First-principles data

* O vacancy near the Al2O3/As-terminated In0.5Ga0.5As(001) interface, 3.6 Å into the amorphous Al2O3 from interface 2, the lower As-terminated (001) face of In0.5Ga0.5As against Al2O3, at a site bonded to 3 Al, Fermi level at the VBM of In0.5Ga0.5As, against O2 molecules: DFT-r2SCAN (remark: one site in one model; includes a wider rearrangement of the stack; a lower structure may be missing; not checked against measurements) defect formation energy E_f for q = +2 5.25 eV
* V_O near the SiO2/relaxed Si0.25Ge0.75(001) interface, a-SiO2, distance to interface 1: 1.5 Å, site coordination: 2 Si, EF = E_VBM(Si0.25Ge0.75), reference: O2 molecule: HISS (remark: one site in one model; not converged with the cell's size; not checked against measurements) defect formation energy E_f for q = +2 7.16 eV
* interstitial H near the interface of Si3N4 on Si(111), 0.6 Å into the amorphous Si3N4 from interface 1, bonded to 1 N at charge +1, bonded to 1 Si at charge -1, Fermi level at the VBM of Si, against H2 molecules: HISS (remark: one site in one model; its rebonding leaves an atom further out short of a bond; not checked against measurements) defect formation energy E_f for q = 0 1.21 eV
* V_N near the HfO2/GaN(0001) interface, 0.9 Å into the GaN from interface 2, the N face, (000-1), of GaN against HfO2, at a site bonded to 3 Ga + 1 Hf, Fermi level at the VBM of GaN, against N2 molecules: DFT-r2SCAN (remark: one site in one model; the defect moves or rebonds away from this site; includes a wider rearrangement of the stack; not checked against measurements) defect formation energy E_f for q = +3 -3.34 eV, defect formation energy E_f for q = +2 -0.90 eV